HSE06 run on Ga vacancy near the interface between Al2SiO5 and GaN(0001), GaN side of interface 2, the N-face (000-1) of GaN facing Al2SiO5, 4.1 Å in, 4 N neighbours (remark: one site in one model; a metastable level; this method missed its lab check) finished: defect transition level (+1/0) above EV of GaN = 0.97 eV, thermodynamic transition level (+1/0), energy below the conduction band edge of GaN = 2.24 eV, (+1/0) charge transition level above the VBM of amorphous Al2SiO5 = 1.92 eV, trap level (+1/0) below EC of a-Al2SiO5 = 3.80 eV
r2SCAN+rVV10 run on tetragonal (P42/nmc) Hf0.25Zr0.75O2 with Si on 3.12% of the cation sites, stress-free, one quasi-random Zr24Hf7SiO64 cell finished: density ρ = 6.999 g/cc, effective polar phonon frequency = 210 cm-1
BEEF-vdW on rev-vdW-DF2 geometries run on unpassivated (110) face of rutile-structured TiO2, ordered monolayer of the thiol C2H6S (R-SH → RS* + H*, R = ethyl, H* on a surface anion) (remark: not checked against measurements; sensitive to the slab's thickness; a small difference, which magnifies errors; at one density or more, not every molecule is bonded to the surface; at one density or more, protons moved, so the layer isn't quite the equation's product) finished: differential reaction energy per molecule from 3.49 to 5.23 molecules/nm² (negative = favorable) = -0.2 eV
HSE06 run on ordered Hf0.5Zr0.5O2 in Pc, monoclinic, Y–W complex (Y(Hf)–W(Hf)), ordered phase of the alloy, minimum-energy defect configuration at each q (remark: not checked against measurements) finished: relaxation volume in charge state 0 = 2.4 Å^3
harmonic transition-state theory on rev-vdW-DF2 run on elimination of the cyclopentadienyl ligand from surface-bound Al(CH3CH(CH2)CH3)2(cyclopentadienyl), leaving Al(CH3CH(CH2)CH3)2* and cyclopentadienyl* on the Al-terminated (100) face of NiAl (remark: this method missed its lab check on barriers; the barrier may be far too high, as the path may not begin at the reactant's lowest pose; the path may not begin at the reactant's pose) finished: common logarithm of the rate constant of the back reaction in s⁻¹ per site, at 300 °C and unit coverages = -4.2, reactive sticking coefficient at 300 °C (log10) = 0.0
PBE0-D3(BJ)/SMD//B3LYP-D4 with no outer waters run on aqueous conversion of [Ca(NO3)(OH)(H2O)5] (distorted pentagonal bipyramidal, singlet, ligand bound by 1 O) to [Ca(NO3)(OH)(H2O)6] (dodecahedral, singlet, ligand bound by 1 O), balanced by liquid water; ligand, in any protonation state: nitrate (remark: not checked against measurements) finished: ΔG°(25 °C) = 17.7 kJ mol⁻¹
binary-encounter-Bethe (BEB) theory on G0W0 levels//ωB97X-D3(BJ) run on gaseous Zn(NH2), name: amidozinc (remark: this method missed its lab check) finished: σ_max (total electron-impact ionization) = 6.28 Å²
HISS run on gallium on the hafnium site near the interface of a-HfO2 on a-InGaZn4O7, z = 6.0 Å into a-HfO2 (z = 0 at interface 2), bonding neighbors: 6 O (remark: one site in one model; involves a charge at which the stack's own anions bond to each other; not converged with the cell's size; the same calculation in HSE06 missed its lab check) finished: effective Hubbard correlation energy U of the defect at charge +2 = 0.13 eV
HISS run on F_O defect in a-In-Ga-O (In/Ga = 3/1), on a threefold-coordinated O site with In neighbors at 2.06, 2.07 and 2.10 Å in the pristine host (remark: a learned potential made the glass; not checked against measurements; one site in one model) finished: Fermi level, counted upwards from the conduction band minimum, at which the ion takes two electrons and parts into a neutral O vacancy and a distant ion (charge +1) = 0.82 eV
r2SCAN run on a-InZnO (In:Zn = 2:1), O atom (bonded to 1 In and 3 Zn; 3.31 Å from the defect) at an O vacancy (charge +2; the missing O was bonded to 2 In and 1 Zn; nearest metals Zn at 1.5 Å, In at 2.1 Å, Zn at 2.7 Å, In at 2.9 Å and Zn at 3.1 Å) (remark: not checked against measurements; a learned potential made the glass; without the cell's charged background, about 0.2 eV higher per unit of positive charge; with the core hole its sign may differ) finished: O 1s XPS binding energy shift (initial-state approximation) referenced to the mean of all O sites in the defect-free film = -0.64 eV, initial-state O 1s core-level binding energy shift relative to the same atom in the defect-free structure = -0.09 eV
r2SCAN with HSE06 band edges run on alpha-BeO, substitutional Pb on the Be site (Pb(Be)) finished: ZPL position for electron capture by a center of charge +1 = 5.79 eV, lattice relaxation energy for electron capture by the +1 charge state = 1.15 eV, mean phonon energy Eph for capture of an electron by the +1 charge state = 101 meV, lower limit on the Huang–Rhys factor for electron capture by a center of charge +1 = 11.4, classical NMP barrier (e⁻ capture, initial charge state +1) = 4.71 eV, PL band width W(300 K) for electron capture by the +1 state = 0.82 eV
ωB97M-V//r2SCAN+rVV10 run on ZnF2(110) with one added ZnF2 unit, reaction Zn* + 2 F* + 2 HCOOH(g) → Zn(HCOO)2(g) + 2 HF(g) at the added Zn atom (originally bonded to 5 F), 1.65 nm² cell (remark: r2SCAN+rVV10 missed its lab check on which materials etch) finished: ΔE_overall per atom removed = 1.89 eV
r2SCAN+rVV10 on r2SCAN geometries run on In dissolved interstitially in a-SiCN:H with 21% H, q = +1 e, averaged over the simulation cells (remark: not checked against measurements; the glass is a bond-switching model; the guest binds to a flaw of the glass in some cells; the glass settles at the lowest site, which raises the barrier; a lower path may be missing) finished: migration energy barrier to a distance of 10 Å, referenced to the lowest site = 3.07 eV
r2SCAN run on amorphous In-Ga-Zn-O (In:Ga:Zn = 4:1:1), O atom (bonded to 3 In and 1 Zn; 3.01 Å from the defect) at an O vacancy (charge 0; the missing O was bonded to 3 In; nearest metals In at 1.5 Å, In at 2.3 Å, In at 2.8 Å, In at 3.8 Å and In at 3.9 Å) (remark: such values missed their lab check; a learned potential made the glass; includes a lasting rearrangement of the glass) finished: oxygen-17 quadrupolar coupling C_Q = 2.01 MHz, electric field gradient asymmetry parameter = 0.07
LC-ωPBE-D3(BJ)/SMD//B3LYP-D4 run on aqueous cleavage of the Sn-O bond of Sn(OH)3-OZn(OH)(H2O)2 (a cluster model of an oxide of In, Ga, Zn or Sn, such as IGZO or ITO) by oxalic acid, 3 additional explicit H₂O, etchant at 1 mol L⁻¹, path starting with binding of the new group at the metal center (remark: this method missed its lab check; the metal has fewer neighbors than in many solids, so may react far more easily than its film; the metal may hold too few waters; ωB97M-V's barriers on metals are below measured ones; forms with a further bridge, which can be much lower, were left out) finished: activation free energy at 25 °C (largest rise from the reactants or any earlier minimum) = 86.0 kJ mol⁻¹, base-10 logarithm of the per-bond Eyring rate in s⁻¹ at 25 °C and an etchant concentration of 1 mol L⁻¹ = -2.3
ωB97M-V/C-PCM//B3LYP-D4 run on reaction of H3PO4 with Si(OSiH3)F2–OSiH3 (model compound for SiO2) that cleaves the Si–O linkage in aqueous solution, explicit solvation by 4 further H2O, 1 mol dm⁻³ etchant, by an associative mechanism (remark: this method missed its lab check; the change with temperature is unreliable) finished: base-10 logarithm of the per-bond Eyring rate in s⁻¹ at 80 °C and an etchant concentration of 1 mol L⁻¹ = 2.1, base-10 logarithm of the per-bond Eyring rate in s⁻¹ at 160 °C and an etchant concentration of 1 mol L⁻¹ = 2.1
binary-encounter-Bethe (BEB) theory on Hartree-Fock orbitals with an ωB97M-V threshold run on gaseous GeCl2(PMe3), name: dichloro(trimethylphosphine)germanium (remark: this method missed its lab check) finished: σ_max (total electron-impact ionization) = 21.8 Å²
LDA on r2SCAN+rVV10 geometries run on short-circuited Ir/o-Hf0.5Zr0.5O2/Ir heterostructure (polar Pca2_1 phase, all layers (111)-oriented), 6 cation planes thick, ordered alloy, fcc Ir strained to fit the film, abrupt single-domain model, polarization counted from cubic fluorite, polarized from bottom to top, with one O vacancy in the outermost layer at the top interface, one per 45 Å², neutral cell (remark: not checked against measurements) finished: vacancy formation energy E_f (O2 reference at 0 K, no correction) = 3.58 eV
rev-vdW-DF2 run on elementary step *SiH4 → *SiH3 + *H on the Si/Ti-terminated (131) facet of TiSi2 (C54 structure, a < b < c) (remark: not checked against measurements) finished: reaction energy relative to isolated adsorbed species, without coadsorbate interactions = -0.57 eV
HSE06 on r2SCAN geometries run on amorphous In-Ga oxide (In:Ga = 2:1), In atom (bonded to 6 O; to 5 O without the defect; 3.57 Å from the defect) at an O vacancy with one H 2.8 Å away (charge -1; as H on metal; the missing O was bonded to 2 In and 2 Ga; the metals nearest to the vacant site are In at 1.8 Å, Ga at 1.9 Å, In at 2.2 Å, Ga at 2.5 Å and Ga at 3.6 Å) (remark: such values missed their lab check, which had only other elements; a learned potential made the glass; metals trap two of the electrons, and in HSE06 such forms are almost never as stable as charge +1; includes a lasting rearrangement of the glass) finished: C_Q (e²qQ/h) of ¹¹⁵In = -183 MHz
DLPNO-CCSD(T)/CBS//B3LYP-D4 plus ωB97M-V/SMD solvation run on aqueous cleavage of the Si-O bond of Si(OH)2F-OH by two HF, microsolvated by 3 additional H2O, c(preassociated etchant) = 1 mol/L, associative path (remark: this method missed its lab check) finished: reactant-complex free energy at 25 °C, referenced to the free reactants = 21.9 kJ mol⁻¹, G_rel of the 1st TS (Si–F formation with 4-fold H transfer, 25 °C, separated reactants as reference) = 54.0 kJ mol⁻¹, ΔGIM relative to the sum of the isolated reactants (adduct intermediate, T = 25 °C) = 15.2 kJ mol⁻¹, relative free energy of TS2 at 25 °C (Si-O cleavage, separated reactants taken as zero) = 24.6 kJ mol⁻¹, relative Gibbs energy of the post-reaction complex (25 °C, separated reactants as zero) = -7.2 kJ mol⁻¹
rev-vdW-DF2 run on uncoated AlN(10-10) substrate, ordered monolayer of the thiol C10H5F17S (R-SH → RS* + H*, R = 1H,1H,2H,2H-perfluorodecyl, H* on a surface anion), packing density 2.59 molecules/nm², 2 per supercell (remark: this kind of calculation missed its lab check; such changes were mostly too negative; a packing with broken molecules is lower, so the layer may not last) finished: surface-dipole contribution to the work function change on coating (vacuum-level step, no band bending) = -0.05 eV
r2SCAN+rVV10 on rescaled r2SCAN geometries run on WC in P-6m2, hexagonal, S bound to the W vacancy (remark: not checked against measurements) finished: log₁₀ cv for 50% S trapping at 100 °C (cv in vacancies per host atom) = -77.2, log₁₀ cv for 50% S trapping at 400 °C (cv in vacancies per host atom) = -43.1, log₁₀ cv for 50% S trapping at 800 °C (cv in vacancies per host atom) = -27.2
r2SCAN on r2SCAN+rVV10 geometries run on (0001)-oriented hexagonal La2O3 with a hydroxylated surface carrying 10.0 OH sites per nm², reacted SiH2Cl2 (split into SiH2 (on O) and 2 × Cl (on La)), adsorbate coverage of 0.83 per nm² (remark: one of several forms of this termination; the surface is metastable, as it has a lower form; other products may be lower) finished: vacuum level (VL) shift due to the adsorbate, referenced to the adsorbate-free surface = 1.29 eV